tetragonal Tl2Cd5Se8 [I-4m2] was studied in HSE06, where its theoretical band gap equals 1.08 eV.